{"compound": "As dangling bond backed by one each of As, Ga and In, with a SH group added, near the interface of Al2O3 on As-terminated In0.5Ga0.5As(001)", "system": "0.9 Å deep in In0.5Ga0.5As, interface 1, top As-terminated In0.5Ga0.5As(001)/Al2O3 interface", "method": "r2SCAN", "remark": "one site in one model; the site was built around H, so may be tight; a lower structure may be missing; the passivant doesn't stay bonded at the defect; the defect moves or rebonds away from this site; not checked against measurements", "EB vs. free SH radical, positive if bound, constant charge -1 [eV]": 1.63}
{"compound": "Si dangling bond (backed by two Si and one O) with added SH near the interface of La-doped HfO2/SiO2 on Si(001)", "system": "at a depth of 0.4 Å in Si, measured from interface 4 between its lower (001) face and SiO2", "method": "HISS", "remark": "one site in one model; the site was built around H, so may be tight; a lower structure may be missing; its depth differs with its charge; not checked against measurements", "EB vs. free SH radical, positive if bound, constant charge 0 [eV]": 3.50, "binding energy (bound if positive) w.r.t. the free SH radical, p-type limit with EF at the VBM of Si [eV]": 3.12, "passivation energy relative to a free SH radical (positive for binding), mid-gap Fermi level in Si [eV]": 3.50, "binding energy (positive if bound) relative to a free SH radical, Fermi level at the CBM of Si [eV]": 3.50}